DFT results

- La3Rh9B2Ge (P-3m1, no. 164), V_Rh (q = 0) (10-fold site), supercell of 30 atoms: HSE12s average DOS within approximately ±0.4 eV of the Fermi level 0.371 states/eV per atom
- (010) Y3Co2Sn3 surface (C2/m, no. 12), 8.6 Å thick film: hybrid DFT (HSE06) average DOS within approximately ±0.2 eV of the Fermi level 0.493 states/eV per atom